DFT results

NbRu$_{2}$Sn (space group I4/mmm) | r2SCAN | mean Bader charge on ruthenium atoms -0.84 e | mean Bader charge on niobium atoms 1.28 e | mean Bader charge on tin atoms 0.39 e
CaGa$_{2}$SrZn$_{2}$ (space group P$\bar{3}$m1) | r2SCAN | Zn 3d orbital occupancy per atom 10 | occupied Zn 3d band center relative to the Fermi level -7.30 eV | Ga 4s orbital occupancy per atom 1.6 | occupied Ga 4s band center relative to the Fermi level -6.13 eV | Ga 4p orbital occupancy per atom 3.4 | occupied Ga 4p band center relative to the Fermi level -1.76 eV
Cu$_{2}$SnY$_{2}$ (space group P4/mbm) | r2SCAN | unscreened free-carrier plasma energy ħω_p 3.95 eV | minimum principal-axis bare plasma energy ħω_p,min 2.82 eV | energy of the lowest plasmon mode 13.90 eV | percentage of solar radiation absorbed by an opaque slab 42 % | T$_{lum}$ (film thickness 10 nm) 26 % | spectral width of the indefinite-permittivity range 0.00 eV
Co3V(PO4)4 (space group Pm) | r²SCAN+U | site-resolved magnetic moment (V) -0.79 Bohr magnetons
SrPtZn4 (space group P-6m2) | r2SCAN | N(E$_{F}$) with SOC 0.51 per eV per atom
CaFeLaNiO$_{6}$ (space group Pc) | r²SCAN+U | shear modulus μ 79.0 GPa | elastic modulus 204 GPa | Poisson's ratio 0.29 | crystal density 5.82 g/cm³ | B 164 GPa | elastic anisotropy index Aᵁ 0.04
Br$_{2}$F$_{2}$Ta (space group Immm) | r²SCAN+rVV10 | density-of-states mass of conduction electrons 5.3 m_e | N$_{C}$ (300 K) 3e+20 cm⁻³ | energy of the next conduction band above the lowest one 0.34 eV | m$_{h}$* 4.5 m_e | m$_{h}$* (DOS) 10 m_e | VB effective density of states at 300 K 8.1e+20 cm⁻³
Co$_{6}$MgTi$_{5}$ (space group Immm) | r2SCAN | density of states at the Fermi level 0.35 per eV per atom
LaNiSi$_{3}$ (space group Cmmm) | r2SCAN | Si 3p orbital occupancy per atom 2.8 | occupied Si 3p band center relative to the Fermi level -3.42 eV
Rh$_{2}$Y$_{2}$Zn$_{3}$ (space group C2/m) | r2SCAN | real part ε$_{1}$ of the complex permittivity for 633 nm light -4.3 | imaginary permittivity ε″ at 633 nm 15
As$_{2}$Te$_{5}$ (space group C2/m) | r²SCAN+rVV10 | ρλ along the worst axis 995 ×10⁻¹⁶ Ω m²
Nb$_{5}$Ta$_{4}$Ti (space group P4/mmm) | r2SCAN | V/N 18.0 A^3/atom
Ac$_{2}$K$_{2}$PaTe$_{6}$ (space group C2/m) | r²SCAN+rVV10 | m$_{e}$*[100] 3.1 m_e | m$_{e}$* along b 3.3 m_e | effective mass of electrons along the ab-plane normal 21 m_e
BaGe$_{2}$IrNi (space group I$\bar{4}$m2) | r2SCAN | modulus of the nickel nuclear quadrupole coupling e²Qq/h 2.90 MHz | highest NQR transition frequency for Ni 1.45 MHz | principal EFG component V$_{zz}$ at the Ge site 3.72 ×10²¹ V/m² | asymmetry parameter of the electric field gradient at Ge 0.56 | modulus of the germanium nuclear quadrupole coupling e²Qq/h 17.6 MHz | highest NQR transition frequency for Ge 2.86 MHz
C$_{19}$H$_{12}$Cl$_{2}$N$_{2}$O$_{4}$ (space group P$\bar{1}$) | r²SCAN+rVV10 | E$_{f}$ -0.11 eV/atom
AsAuBi$_{2}$ (space group R3m) | r²SCAN+rVV10 | Au 5d orbital occupancy per atom 9.7 | occupied Au 5d band center relative to the Fermi level -4.53 eV | Bi 6s orbital occupancy per atom 1.9 | occupied Bi 6s band center relative to the Fermi level -10.88 eV | Bi 6p orbital occupancy per atom 3.0 | occupied Bi 6p band center relative to the Fermi level -3.32 eV